Calculated properties

Q: What does r²SCAN give for Cu2SnSeS2 (Cmc21)?
A: The lightness (L*) is 62, the CIELAB a* (+ red, − green) is 4, the CIELAB b* (+ yellow, − blue) is 6 and the CIELAB chroma C* is 7.

Q: What does r²SCAN give for Sc2NiSn (P21/m)?
A: The bulk modulus K is 86 GPa.